MnCaSe2 [R-3m] by r2SCAN -> bulk-to-shear modulus ratio 1.78, longitudinal sound velocity 4.82 km/s, transverse acoustic velocity 2.73 km/s, average speed of sound 3.04 km/s, Debye temperature 318 K, κ_ph,min 0.71 W m-1 K-1
ordered Mg0.125Cd0.875Te [F-43m] by r2SCAN+rVV10 -> bulk-to-shear modulus ratio 3.13, longitudinal sound velocity 3.30 km/s, transverse acoustic velocity 1.56 km/s, average speed of sound 1.76 km/s, Debye temperature 161 K, κ_ph,min 0.34 W m-1 K-1
TlH2PO4 [P21/c] by r2SCAN -> bulk-to-shear modulus ratio 2.42, longitudinal sound velocity 2.98 km/s, transverse acoustic velocity 1.54 km/s, average speed of sound 1.72 km/s, Debye temperature 219 K, κ_ph,min 0.61 W m-1 K-1
SnMnF4 [P-1] by r2SCAN+U -> bulk-to-shear modulus ratio 1.06, longitudinal sound velocity 3.48 km/s, transverse acoustic velocity 2.25 km/s, average speed of sound 2.47 km/s, Debye temperature 301 K, κ_ph,min 0.74 W m-1 K-1
V4Al2CN [P-3m1] by r2SCAN (remark: metallic, and in good metals electrons carry most of the heat) -> bulk-to-shear modulus ratio 1.38, longitudinal sound velocity 8.60 km/s, transverse acoustic velocity 5.23 km/s, average speed of sound 5.77 km/s, Debye temperature 758 K, κ_ph,min 2.1 W m-1 K-1
SrYNiO4 [I4mm] by r2SCAN+U (remark: metallic, and in good metals electrons carry most of the heat) -> bulk-to-shear modulus ratio 1.78, longitudinal sound velocity 6.78 km/s, transverse acoustic velocity 3.84 km/s, average speed of sound 4.28 km/s, Debye temperature 554 K, κ_ph,min 1.5 W m-1 K-1
Mn3CrV4 [P4/mmm] by r2SCAN (remark: metallic, and in good metals electrons carry most of the heat) -> bulk-to-shear modulus ratio 1.17, longitudinal sound velocity 5.61 km/s, transverse acoustic velocity 3.54 km/s, average speed of sound 3.90 km/s, Debye temperature 495 K, κ_ph,min 1.3 W m-1 K-1
Ba5B3O9F [Pnma] by r2SCAN -> bulk-to-shear modulus ratio 2.38, longitudinal sound velocity 4.20 km/s, transverse acoustic velocity 2.18 km/s, average speed of sound 2.44 km/s, Debye temperature 287 K, κ_ph,min 0.74 W m-1 K-1
MoSc2CaO6 [P1] by r2SCAN+U -> bulk-to-shear modulus ratio 2.36, longitudinal sound velocity 7.72 km/s, transverse acoustic velocity 4.02 km/s, average speed of sound 4.50 km/s, Debye temperature 580 K, κ_ph,min 1.6 W m-1 K-1
MoTa5 [C2/m] by r2SCAN (remark: metallic, and in good metals electrons carry most of the heat) -> bulk-to-shear modulus ratio 3.17, longitudinal sound velocity 4.37 km/s, transverse acoustic velocity 2.06 km/s, average speed of sound 2.32 km/s, Debye temperature 265 K, κ_ph,min 0.70 W m-1 K-1
TiCaN2 [Pna2_1] by r2SCAN -> bulk-to-shear modulus ratio 2.60, longitudinal sound velocity 7.34 km/s, transverse acoustic velocity 3.70 km/s, average speed of sound 4.15 km/s, Debye temperature 504 K, κ_ph,min 1.4 W m-1 K-1
SnLa2Se5 [Pbam] by r2SCAN+rVV10 (remark: metallic, and in good metals electrons carry most of the heat) -> bulk-to-shear modulus ratio 2.13, longitudinal sound velocity 4.22 km/s, transverse acoustic velocity 2.27 km/s, average speed of sound 2.53 km/s, Debye temperature 256 K, κ_ph,min 0.56 W m-1 K-1
Fe4Pd5Pt4 [I4/m] by r2SCAN (remark: metallic, and in good metals electrons carry most of the heat) -> bulk-to-shear modulus ratio 2.81, longitudinal sound velocity 4.70 km/s, transverse acoustic velocity 2.31 km/s, average speed of sound 2.59 km/s, Debye temperature 317 K, κ_ph,min 0.88 W m-1 K-1
FeMgAg2F7 [Imma] by r2SCAN+U -> bulk-to-shear modulus ratio 2.81, longitudinal sound velocity 4.88 km/s, transverse acoustic velocity 2.39 km/s, average speed of sound 2.69 km/s, Debye temperature 339 K, κ_ph,min 0.96 W m-1 K-1
lead tetrafluoride [I4/mmm] by r2SCAN+rVV10 -> bulk-to-shear modulus ratio 1.61, longitudinal sound velocity 3.70 km/s, transverse acoustic velocity 2.16 km/s, average speed of sound 2.39 km/s, Debye temperature 295 K, κ_ph,min 0.76 W m-1 K-1
La2ScIn2 [C2/m] by r2SCAN (remark: metallic, and in good metals electrons carry most of the heat) -> bulk-to-shear modulus ratio 2.02, longitudinal sound velocity 3.73 km/s, transverse acoustic velocity 2.04 km/s, average speed of sound 2.27 km/s, Debye temperature 215 K, κ_ph,min 0.44 W m-1 K-1
Pd3TlH [Pm-3m] by r2SCAN (remark: metallic, and in good metals electrons carry most of the heat) -> bulk-to-shear modulus ratio 2.98, longitudinal sound velocity 4.14 km/s, transverse acoustic velocity 2.00 km/s, average speed of sound 2.24 km/s, Debye temperature 279 K, κ_ph,min 0.79 W m-1 K-1
FeCr3As4 [P2/m] by r2SCAN (remark: metallic, and in good metals electrons carry most of the heat) -> bulk-to-shear modulus ratio 1.73, longitudinal sound velocity 5.25 km/s, transverse acoustic velocity 3.00 km/s, average speed of sound 3.33 km/s, Debye temperature 389 K, κ_ph,min 0.96 W m-1 K-1
VFeCoSi [F-43m] by r2SCAN (remark: metallic, and in good metals electrons carry most of the heat) -> bulk-to-shear modulus ratio 2.13, longitudinal sound velocity 7.35 km/s, transverse acoustic velocity 3.95 km/s, average speed of sound 4.41 km/s, Debye temperature 589 K, κ_ph,min 1.7 W m-1 K-1
C12H14N2OS [P-1] by r2SCAN+rVV10 -> bulk-to-shear modulus ratio 2.34, longitudinal sound velocity 3.70 km/s, transverse acoustic velocity 1.93 km/s, average speed of sound 2.16 km/s, Debye temperature 307 K, κ_ph,min 0.96 W m-1 K-1
MnScGe2 [Pbam] by r2SCAN (remark: metallic, and in good metals electrons carry most of the heat) -> bulk-to-shear modulus ratio 1.22, longitudinal sound velocity 5.39 km/s, transverse acoustic velocity 3.37 km/s, average speed of sound 3.71 km/s, Debye temperature 432 K, κ_ph,min 1.0 W m-1 K-1
Ti3CoSe6 [R-3] by r2SCAN -> bulk-to-shear modulus ratio 1.35, longitudinal sound velocity 4.61 km/s, transverse acoustic velocity 2.81 km/s, average speed of sound 3.11 km/s, Debye temperature 341 K, κ_ph,min 0.78 W m-1 K-1
Pd4Te [P-42_1c] by r2SCAN (remark: metallic, and in good metals electrons carry most of the heat) -> bulk-to-shear modulus ratio 5.14, longitudinal sound velocity 4.05 km/s, transverse acoustic velocity 1.59 km/s, average speed of sound 1.81 km/s, Debye temperature 208 K, κ_ph,min 0.61 W m-1 K-1
NbSc5N6 [C2/m] by r2SCAN (remark: metallic, and in good metals electrons carry most of the heat) -> bulk-to-shear modulus ratio 1.30, longitudinal sound velocity 9.71 km/s, transverse acoustic velocity 5.98 km/s, average speed of sound 6.60 km/s, Debye temperature 880 K, κ_ph,min 2.4 W m-1 K-1